1. FO₃Re (P2/c): r2SCAN+rVV10 frequency of the highest optical mode at q = 0 neglecting LO–TO splitting 1060 1/cm, differential Raman cross-section per unit volume of the most intense peak between 120 and 400 cm⁻¹ 87.6 10⁻⁹ per cm and steradian, Raman area ratio A_peak/A_total (strongest peak within 120–400 cm⁻¹ over full spectrum) 7 %, total Raman efficiency S_tot in the 120–400 cm⁻¹ window without LO lines 349.6 10⁻⁹ per cm and steradian
2. LiO₆TaW (R3): r²SCAN formation energy from the elements -2.66 eV per atom